Calculated properties

- Lu_Mo point defect in suspended monolayer 2H-MoS2: dielectric-dependent range-separated hybrid r2SCAN (remark: a further charge may be stable) largest stable q (signed) 1 e, lower limit of the stable charge-state range -2 e
- amorphous ternary oxide containing indium and zinc in a mole ratio of 1 to 5, O atom (bonded to 1 In and 3 Zn; 2.54 Å from the defect) at an O vacancy holding one H (charge +1; as H on metal; the missing O was bonded to 1 In and 3 Zn; nearest metals Zn at 2.1 Å, Zn at 2.2 Å, Zn at 2.4 Å, In at 2.4 Å and Zn at 3.1 Å): HSE06 on r2SCAN geometries (remark: such values missed their lab check; a learned potential made the glass) ¹⁷O QCC (C_Q) -1.74 MHz
- the gas-phase dissociative ionization e⁻ + Pt(CO)3(PH3) → Pt(CO)3⁺ + PH3 + 2 e⁻: CCSD(T)//ωB97X-D3(BJ) (remark: not checked against measurements) thermochemical threshold E_th(0 K) 9.12 eV
- amorphous HfO2 bearing 6.7 OH groups per square nanometer, N atom (bonded to 2 H and C, and to Hf of the surface) of intact adsorbed MeNH2, coverage 0.84 per nm²: HSE06 ΔSCF on r2SCAN+rVV10 geometries (remark: its lab check passed, but had no case like this; one small patch, and a learned potential made the glass) N 1s BE (vs. E_vac of the adsorbate-free surface, one-point calibration to experiment) 404.97 eV
- a rearranged form of bare β-Si3N4(0001), after adsorbing 18.7 H per nm², 1.50 nm² cell: HSE06//r2SCAN+rVV10 (remark: a rebuilt layer, which a real surface needn't reach) E_HOMO of the slab's top half (vs. vacuum level) -5.93 eV, lowest unoccupied state in the upper half of the slab, referenced to the vacuum level -0.70 eV
- an α-In2Se3-type monolayer of GaInS2Se (S-Ga-Se-In-S from the bottom), the polar form is the one with its fourfold metal below, in a form that is polar, but stacked as AbBaC, on its own relaxed lattice: r2SCAN meta-GGA (remark: not checked against measurements) total-energy difference E − E(polar) -1.87 meV per 5-atom cell
- gaseous GaMe2(nBu), name: butyldimethylgallium: CCSD(T)//ωB97X-D3(BJ) (remark: not checked against measurements; the ion is at best metastable) electron affinity E(optimized neutral) − E(optimized anion) -0.04 eV, first VDE of the corresponding monoanion 0.71 eV
- uncoated rutile-phase TiO2(110), ordered monolayer of the carboxylic acid C11H5F17O2 (R-COOH → RCOO* + H*, R = 1H,1H,2H,2H-perfluorodecyl, H* on a surface anion), 2.61 molecules per nm², 1 per cell: rev-vdW-DF2 (remark: not checked against measurements; sensitive to the slab's thickness) SAM formation energy per molecule vs the unfunctionalized surface and gas-phase precursor (negative if exothermic) -2.41 eV, area-normalised energy of reaction between the uncoated substrate and the vapour (negative when exothermic) -6.3 eV/nm²
- decomposition of surface-bound (CH3)3CNH2 to surface-bound (CH3)3CNH and H on Mo(110) with 10.7 coadsorbed CO per nm², 1.12 nm² cell: optB88-vdW//rev-vdW-DF2 (remark: the same calculation in rev-vdW-DF2 missed its lab check on clean surfaces' barriers) forward activation barrier from the adsorbed reactant 1.53 eV, transition-state energy referenced to the vapour-phase reactant 1.02 eV
- gas-phase abstraction Al(CH3CH(CH3)O)(CH3)2 + H → Al(CH3CH(CH3)O)(CH2)(CH3) + H2: PBE0-D3(BJ)//ωB97X-D3(BJ) Δ_rH(298 K) -12.5 kJ/mol
- interstitial H in amorphous In-Sn-O with an In/Sn atomic ratio of 5/1, mean over samples: DD-PBE0 + transition-state theory with r2SCAN prefactors (remark: a learned potential made the glass; the activation energy is too high, to judge by measurements on In-Ga-Zn oxides) log10 of the defect diffusion coefficient in cm²/s for charge state +1 at 100 °C -19.3, log10 of the defect diffusion coefficient in cm²/s for charge state +1 at 200 °C -15.6, log10 of the defect diffusion coefficient in cm²/s for charge state +1 at 300 °C -13.2, log10 of the defect diffusion coefficient in cm²/s for charge state +1 at 400 °C -11.4
- amorphous HfO2 on amorphous Al2O3, O atom (bonded to 1 Al at 1.74 Å and 2 Hf at 2.07 to 2.12 Å; 2.3 Å from the defect's centre; 0.5 Å into the amorphous Al2O3 from the interface) at an O vacancy (charge 0; 1.9 Å into the amorphous Al2O3 from the interface) in a stack: HSE06 ΔSCF (remark: atoms' shifts narrowly missed their lab check; one small model of the interface) E_B − ⟨E_B⟩ for O 1s (average taken inside the amorphous Al2O3 without the defect) -0.14 eV
- hydroxylated (101) surface of α-cristobalite SiO2 with 4.9 single silanol groups nm⁻², etch step (*NH)3SiF + HF(g) + NH3(g) → (*NH)2SiF2 + *NH2 + NH3(g) (HF breaking the Si-N back bond, with NH3 as the proton's relay; NH in place of three of the site's O neighbours), 1.63 nm² cell: r2SCAN+rVV10 (remark: not checked against measurements) ΔE_rxn (separated reactants → separated products) -0.61 eV, reaction energy from the separated reactants to the separated products, at the best site found -0.73 eV, reaction energy before product desorption, relative to the separated reactants -1.22 eV, reaction energy of the product desorption step 0.61 eV
- H2O2-induced oxidation in water of the Ge–Si linkage in a GeH2(SiH3)–SiH3 cluster representing SiGe, 2 further explicit waters, etchant at 1 mol/L, multistep oxidation: PBE0-D3(BJ)/SMD//B3LYP-D4 (remark: this method missed its lab check) relative Gibbs energy of the pre-reactive complex (25 °C, separated reactants as zero) 25.2 kJ/mol, G(intermediate) − G(separated reactants) with the bond still intact at 25 °C 117.2 kJ/mol, Gibbs energy of the second transition state relative to the separated reactants (Ge-O forms, Ge-Si breaks, O-O breaks and H transfer, 25 °C) 125.9 kJ/mol, product-complex free energy at 25 °C, referenced to the free reactants -379.9 kJ/mol
- C vacancy with added 2 H near the interface of nitrided SiO2 on the polar faces of 4H-SiC, 3.8 Å into the 4H-SiC from interface 1, the Si face, (0001), of 4H-SiC against nitrided SiO2: HSE06 hybrid DFT (remark: one site in one model; a metastable level; this method missed its lab check) (0/-1) charge transition level above the VBM of 4H-SiC 2.99 eV, (-1/-2) charge transition level above the VBM of 4H-SiC 2.94 eV
- gaseous WF4Cl2, name: dichlorotetrafluorotungsten: binary-encounter-Bethe (BEB) theory on G0W0 levels//ωB97X-D3(BJ) (remark: not checked against measurements) peak value of the total electron ionisation cross-section Q_ion 14.8 Å², E(σ_max) for electron-impact ionization 93 eV